Computed values

Q: What does PBE+D3(BJ) give for P substituting for S (site 1 of 3) in TaMoS3Se [P3m1] (1 in 12)?
A: The D(E) averaged from about 0.4 eV below to about 0.4 eV above E_F is 0.366 states/eV per atom.

Q: What does PBEsol+D3(BJ) give for a sheet of Ga2SeS [P-3m1] (2 layers)?
A: The valence band maximum below the vacuum level is 5.7 eV.

Q: What does DFT (PBE) give for a thin (11-20)-oriented layer of gallium phosphide (GaP) (ca. 8 Å thick, outermost phosphorus exchanged for arsenic)?
A: The electron affinity χ is 3.7 eV.

Experimentally, RuO2 (P42/mnm) has a work function of 5 eV (approximate, electrode).
Q: What does PW91 give for a (110) slab of ruthenium oxide (RuO2) [I4_1/amd] (d_slab = 5.4 Å)?
A: The E_vac − E_F is 4.8 eV.

Task: estimate the r²SCAN+D3(BJ) result for an As_Te center in BiSbSe2Te [R3m] (1 of 7 replaced).
Answer: unit-cell edge length a 4.143 angstrom, cell parameter along the c axis 29.66 angstrom, average distance from the dopant site to its 3 nearest neighbors 2.718 angstrom and relative change in mean atomic volume -1.601 %

Task: estimate the rVV10 result for a free-standing 2D crystal of CdCl2-type Cl2Co (1 monolayer).
Answer: average nearest-neighbor distance 2.456 angstrom, thickness between the outermost atoms 2.690 angstrom and unit-cell edge length a 3.560 angstrom

Task: estimate the HSE06@PBE result for GeSSeSn [P2_1/m].
Answer: theoretical lowest direct bandgap 1.437 eV

Task: estimate the vdW-DF result for a (11-20) slab of lanthanum cobalt germanide (LaCo2Ge) [R-3m] (d_slab = 4.0 Å).
Answer: D(E) averaged from about 0.2 eV below to about 0.2 eV above E_F 0.936 states/eV per atom

Task: estimate the DFT (PBE) result for the S3Sb4Te3(010) surface [C2/m] (d_slab = 6.1 Å).
Answer: surface energy 0.3 J/m^2

Q: What does HSEsol give for the (001) surface of diamond-cubic Ge [Fd-3m] (7.2 Å film, hydrogen-capped)?
A: The electron affinity χ is 3.2 eV.

Task: estimate the DFT (PBE) result for the CsCl-type GaIr(110) surface [Pm-3m] (d_slab = 6.5 Å).
Answer: E_vac − E_F 5.0 eV

Task: estimate the SCAN result for BaCaZr2O6 [Fm-3m].
Answer: volume per atom 14 Å3/atom

Q: What does revPBE give for a N_O center in cubic O3SrTi [Pm-3m] (16.7% N substitution)?
A: The total spin magnetic moment of the cell is 1 Bohr magnetons and the maximum local spin moment is 0.719 Bohr magnetons.

Task: estimate the PET-OMAD-S (machine-learned potential) result for a Si_i^{0} center in FeB-type HfSi [Pnma] (32-site supercell, μ_Hf at the Hf-rich limit).
Answer: defect formation energy 5.8 eV

Q: What does WC give for a thin (001)-oriented layer of Cu-Au-Sn compound CuAuSn (~13 Å thick)?
A: The D(E) averaged from about 0.2 eV below to about 0.2 eV above E_F is 0.339 states/eV per atom.

Q: What does DFT (PBE) give for a thin (110)-oriented layer of indium antimonide (InSb) (~9 Å thick)?
A: The valence band maximum below the vacuum level is 4.6 eV.

Task: estimate the PET-MAD-S 1.6 (machine-learned potential) result for Al5As5InP [Pm].
Answer: longitudinal sound velocity v_l (polycrystalline) 5.494 km s⁻¹, shear sound speed (polycrystalline) 3.111 km s⁻¹ and θ_D from elastic constants 360.3 K

Task: estimate the WC result for the (11-20) surface of HgMg3S3Se [P3m1] (8.3 Å film).
Answer: theoretical VBM–CBM gap 2.2 eV

Q: What does MACE-MPA-0 (machine-learned potential) give for the FeB-type BMn(001) surface (d_slab = 6.1 Å)?
A: The surface energy is 3.0 J/m^2.

Task: estimate the HSE06@PBE result for a free-standing 2D crystal of GeSb4SnTe8 [C2/m] (2 monolayers).
Answer: theoretical VBM–CBM gap 0.6 eV

Q: What does HSE06 hybrid DFT give for the Al2In2N3P(010) surface [Cm] (d_slab = 3.5 Å)?
A: The valence band maximum below the vacuum level is 6.3 eV.

Q: What does DFT (PBEsol) give for a (11-20) slab of titanium copper antimonide (TiCuSb) [P6_3/mmc] (d_slab = 9.0 Å)?
A: The theoretical VBM–CBM gap is 0.0 eV.

Q: What does r2SCAN meta-GGA give for Ga substituting for Si (site 2 of 2) in 4H-SiC [P63mc] (1 in 16) (remark: doubtful)?
A: The average distance from the dopant site to its 4 nearest neighbors is 1.993 angstrom.

Q: What does r2SCAN meta-GGA give for the AsIn3NP(11-20) surface [P3m1] (d_slab = 6.0 Å)?
A: The electron affinity χ is 4.4 eV.